{"formula": "Mo2SSe3", "sg": "Pmn2_1", "xc": "PET-OMAD-S+D3(BJ) (machine-learned potential)", "energy relative to the P21/m order [meV/atom]": -0.652}
{"formula": "AgNCO", "sg": "Pm", "case": "Pm chemical order, 0% hetero-pairs", "xc": "DFT (LDA)", "remark": "doubtful: it includes the strain energy of another functional's geometry", "energy relative to the P21/m order [meV/atom]": 268.8}
{"formula": "AuAgS", "sg": "P1", "case": "P1 chemical order, 62% hetero-pairs", "xc": "PET-OMat-S+D3(BJ) (machine-learned potential)", "remark": "doubtful: the cells may differ in a second way, such as a distortion that only some of them made, so their differences needn't come from the stated change", "energy relative to the P21/m order [meV/atom]": -17.53}
{"formula": "TeAsI", "sg": "C2", "xc": "DFT (LDA)", "remark": "doubtful: it includes the strain energy of another functional's geometry", "energy relative to the P21/m order [meV/atom]": 83.08}
{"formula": "SbSeCl", "sg": "C2", "xc": "PET-OMAD-S+D3(BJ) (machine-learned potential)", "energy relative to the P21/m order [meV/atom]": 81.14}